r2SCAN meta-GGA gives an O vacancy with added 2 H near the interface of amorphous Al2O3 on amorphous InGa3Zn2O8 (0.3 Å into the amorphous InGa3Zn2O8 from interface 1) (remark: one site in one model; the glass itself may hold the carrier; the passivant doesn't stay bonded at the defect; a nearby site is lower; a lower state of another sort isn't counted; includes a wider rearrangement of the stack; an unsure charge correction; its depth differs with its charge; the same calculation in HSE06 missed its lab check) a (+4/+2) charge transition level above the VBM of amorphous InGa$_{3}$Zn$_{2}$O$_{8}$ of 1.18 eV.
HISS predicts that V_O near the a-HfO$_{2}$/a-InGa$_{3}$Zn$_{2}$O$_{8}$ interface (0.2 Å into the amorphous HfO2 from interface 1) (remark: one site in one model; one charge is only metastable; includes a wider rearrangement of the stack; a lower structure may be missing; the same calculation in HSE06 missed its lab check) has a (+2/0) charge transition level above the VBM of amorphous InGa$_{3}$Zn$_{2}$O$_{8}$ of 4.52 eV.